First-principles data

LAK on r²SCAN geometries run on amorphous InGaZnO4 of low density (5.24 g/cm³), Zn atom (bonded to 4 O; 2.36 Å from the defect) at interstitial H (charge -1; as a hydroxyl; nearest metals Zn at 2.4 Å, Zn at 2.4 Å, Ga at 2.6 Å, In at 2.9 Å and In at 3.5 Å) (remark: such values missed their lab check; a learned potential made the glass; it may ionize in a larger cell; metals trap two of the electrons, and in HSE06 such forms are almost never as stable as charge +1) finished: QCC C_Q for Zn-67 = -10.9 MHz